Computed values

Calculations on orthorhombic NbPd₆Au₅ (Cmmm, No. 65) with DFT (r2SCAN) yield a density of states at the Fermi level of 0.31 per eV per atom.